HSE06 predicts that tetragonal BaO5PbSr2 in P-42m (remark: doubtful: the cell and its end members may not have kept one structure) has an energy of mixing from Ba3PbO5 and Sr3PbO5 in the P-43m structure of 5.361 meV/atom. GAM gives the (100) surface of MnFe5Ni6 in C2/m (18.2 Å film) a work function of 4.62 eV. r²SCAN predicts that a neutral Zn vacancy (V_{Zn}) in monoclinic CdRb2S4Zn2 in C2/m (36-atom supercell, referenced to the pure elements) has a formation energy of 3.60 eV. PET-OMAD-S+D3(BJ) (machine-learned potential) predicts that the (010) monoclinic CdCu2GeS3Te surface in Cm (film thickness 7.9 Å) has a surface energy of 0.79 J/m². r2SCAN+D3(BJ) predicts that Se substituting for S in CsCu3S2 in P-3m1 (1 in 12) has a substitution energy of 0.46 eV. PET-OMat-S (machine-learned potential) predicts that monoclinic B2NiRh3 in C2/m has a volume of 11.5 Å³ per atom. PET-OMAD-S+D3(BJ) (machine-learned potential) predicts that the (101) tetragonal Hg2S4Si surface in I-42m (film thickness 15.1 Å) has a surface energy of 0.40 J/m². MS-B86bl gives hexagonal Rh3W in P63/mmc a density of states within about 0.4 eV of the Fermi level of 0.681 states/eV per atom. SG4 gives cubic IrMgRuSn in F-43m (remark: doubtful: it includes the strain energy of another functional's geometry) a formation energy of -0.29 eV per atom. r²SCAN gives a neutral Ga-on-Cr antisite (Ga_{Cr}) in rhombohedral Cr3GaSe8Zn2 in R-3m (simulation box of 28 atoms) (remark: not the ground state) a mean outward shift of the defect site's first shell of neighbours of 0.034 Å and a largest shift of a host atom of 0.036 Å. HSE03+SOC gives hexagonal IrPtTi in P63/mmc a calculated band gap of 0.00 eV. r2SCAN+D3(BJ)+SOC gives a neutral Hf vacancy in Hf2PdH2 in I4/mmm (25-atom cell, from the pure elements) (remark: doubtful: it includes the strain energy of another functional's geometry) a formation energy of 1.82 eV.